r²SCAN predicts that an In atom (bonded to 5 O at 2.09 to 2.31 Å) in non-crystalline InGaZnO₄ formed by cooling at 3 kelvin per picosecond (no defects, quench #5) (remark: such values missed their lab check, which had only other elements; a learned potential made the glass) has a quadrupole coupling C_Q of ¹¹⁵In of -144 MHz and a field-gradient asymmetry η of 0.71.

r²SCAN gives an In atom (bonded to 6 O; 3.95 Å from the defect) at an O vacancy (charge 0; the missing O was bonded to 2 Ga and 1 Zn; nearest metals Zn at 1.5 Å, Ga at 1.6 Å, Ga at 2.3 Å, Ga at 2.5 Å and Ga at 3.4 Å) in In-Ga-Zn oxide (amorphous, 2:1:1 metal atomic ratio) (remark: such values missed their lab check, which had only other elements; a learned potential made the glass) a quadrupole coupling C_Q of ¹¹⁵In of 301 MHz and a field-gradient asymmetry η of 0.47.